DFT results

Mg3Sc2Ru (space group P4/mmm) / PET-OMat-S (machine-learned potential) / K0: 55 GPa